First-principles data

We ran r²SCAN+rVV10 on SnO (space group P31c) and found that its net magnetization is 0.00 Bohr magnetons per atom.

When BaAu2SiSe4 (space group I222) is calculated with r²SCAN, the net magnetization is 0.00 Bohr magnetons per atom.

When GaAl2Sb3 (space group I-4m2) is calculated with r²SCAN+rVV10, the net magnetization is 0.00 Bohr magnetons per atom.

When 2H-WTe2 (space group P63/mmc) is calculated with r²SCAN+rVV10, the net magnetization is 0.00 Bohr magnetons per atom.